DFT results

Na<sub>2</sub>PaTe<sub>3</sub> in C2/m / HSE06 / calculated lowest direct bandgap 2.33 eV
CsPbLaO<sub>3</sub> in P2<sub>1</sub>/m / r2SCAN+rVV10 / calculated bandgap 3.10 eV
PbInNpCl<sub>6</sub> in P-31c / r2SCAN+U / spontaneous magnetization 0.15 T
NaTl(BH<sub>4</sub>)<sub>2</sub> in R-3m / r2SCAN shifted to the HSE06 gap with spin–orbit coupling / direct optical absorption onset E<sub>onset</sub> at 1 μm⁻¹ 5.23 eV / calculated absorption onset energy minus bandgap 0.51 eV / direct optical absorption onset E<sub>onset</sub> at 10 μm⁻¹ 5.41 eV / direct-transition absorption coefficient α(589 nm) 0.00 per μm / ideal solar cell efficiency for a 0.5 μm thick absorber with direct absorption only 0.0 %
Mg<sub>4</sub>Zn<sub>5</sub> in I4/mmm / r²SCAN / average QTAIM charge of Zn -0.94 e
C<sub>20</sub>H<sub>28</sub>CuN<sub>10</sub>O<sub>8</sub> in P-1 / r2SCAN+rVV10 / 2p-projected electron count per N site in the occupied bands 3.0 / mean energy of the filled nitrogen 2p states measured from the valence band edge -5.70 eV / 1s-projected electron count per H site in the occupied bands 0.7 / mean energy of the filled hydrogen 1s states measured from the valence band edge -6.32 eV
MoPd2Pt3 in Cmmm / r²SCAN / Re(ε) at 633 nm -13 / imaginary part of the dielectric constant at a wavelength of 633 nm 47
Ba2Pd4GeSb3 in P-4m2 / r²SCAN / N_5d(E<sub>F</sub>) of Ba in states/(eV·Ba atom) 0.47 / N_4d(E<sub>F</sub>) of Pd in states/(eV·Pd atom) 0.35 / N_4s(E<sub>F</sub>) of Ge in states/(eV·Ge atom) 0.12 / N_4p(E<sub>F</sub>) of Ge in states/(eV·Ge atom) 0.44 / N_5s(E<sub>F</sub>) of Sb in states/(eV·Sb atom) 0.043 / N_5p(E<sub>F</sub>) of Sb in states/(eV·Sb atom) 0.63
NH<sub>4</sub>ZrF<sub>5</sub>·H<sub>2</sub>O in P2<sub>1</sub>/c / r2SCAN with spin–orbit coupling / valence-band spin splitting 0.00 meV / coefficient α of the SOC-induced valence-band spin splitting 0.00 eV Å / conduction-band spin splitting Δ<sub>c</sub> 0.00 meV / CB spin-splitting coefficient α 0.00 eV Å
InHfIrO6 in P42nm / r²SCAN / ab-plane hole mass 9.9 m_e / hole effective mass along the c axis 1.8 m_e
C<sub>15</sub>H<sub>20</sub>ClNO<sub>3</sub> in P-1 / HSE06 / calculated bandgap 4.68 eV
LiLa4Cd3 in I4/mmm / r²SCAN / plasma energy ħω_p 3.16 eV / root-mean-square Fermi velocity 3.56 ×10⁵ m/s / ρλ 19.5 ×10⁻¹⁶ Ω m² / plasma frequency along the direction where it is lowest 3.13 eV / maximum plasma frequency 3.21 eV / electrical resistivity times electron mean free path (ρ·λ) for transport along the best axis 19.0 ×10⁻¹⁶ Ω m²